DFT (r2SCAN) predicts that MnFeAl3 (Cmcm) has a total magnetic moment per atom of 0.96 μB/atom.